First-principles data

r²SCAN predicts that BaIrCl6 (space group R-3m, #166) has a lowest optical phonon at the zone centre (negative if imaginary) of -39.15 cm⁻¹.

r²SCAN predicts that Ru2C (space group Pnnm, #58) has a lowest optical phonon at the zone centre (negative if imaginary) of 102.5 cm⁻¹.

vdW-DF-C09 gives RbAgO2 (space group Pmmm, #47) a lowest optical phonon at the zone centre (negative if imaginary) of 80.09 cm⁻¹.

LDA gives CuIn (space group P63/mmc, #194) (+1.5% strain applied along the [1-100] axis) a lowest optical phonon at the zone centre (negative if imaginary) of 110.2 cm⁻¹.

PBEsol predicts that post-perovskite MgGeO3 (space group Cmcm) has a lowest optical phonon at the zone centre (negative if imaginary) of 120.6 cm⁻¹.

HSE06 predicts that Hf3Se (space group Cmcm) has a lowest optical phonon at the zone centre (negative if imaginary) of 72.86 cm⁻¹.

MACE-MPA-0+D3(BJ) (machine-learned potential) predicts that ScAlWO6 (space group P-31c, #163) has a lowest optical phonon at the zone centre (negative if imaginary) of 49.18 cm⁻¹.

SevenNet-l3i5 (machine-learned potential) gives W2TiC2Si (space group Cm, #8) (remark: doubtful: it relaxed to a cell whose proportions differ from the given one's by over 8%) a lowest optical phonon at the zone centre (negative if imaginary) of 122.9 cm⁻¹.

r²SCAN gives β-Sn (space group I41/amd) (+1% uniaxial strain along [100]) a lowest optical phonon at the zone centre (negative if imaginary) of 47.48 cm⁻¹.

PET-OMat-S (machine-learned potential) predicts that CsRbBi2S4 (space group C2, #5) ([100], [010] shear strain component = +2.4%) has a lowest optical phonon at the zone centre (negative if imaginary) of 34.25 cm⁻¹.

HSE03 predicts that Hf4N (space group Pm-3m, #221) ([001] axis strained by -2.25%, remaining dimensions unchanged) has a lowest optical phonon at the zone centre (negative if imaginary) of 96.35 cm⁻¹.

PBEsol predicts that BiAlPAs (space group P-4m2, #115) (same cell size and shape as TlAlPAs) has a lowest optical phonon at the zone centre (negative if imaginary) of -85.47 cm⁻¹.

HSE06 predicts that CaMgZn2Cd (space group I-4m2) has a lowest optical phonon at the zone centre (negative if imaginary) of 91.51 cm⁻¹.

HSE06+D3(BJ) predicts that Hf2ZrS4Se2 (space group Cm, #8) has a lowest optical phonon at the zone centre (negative if imaginary) of 60.28 cm⁻¹.

PBEsol gives Ba4N2HCl (space group R-3m, #166) a lowest optical phonon at the zone centre (negative if imaginary) of 22.28 cm⁻¹.

HSE06 gives FeRhSi2 (space group P4/mmm, #123) (same cell size and shape as FeCoSi2) a lowest optical phonon at the zone centre (negative if imaginary) of 166.0 cm⁻¹.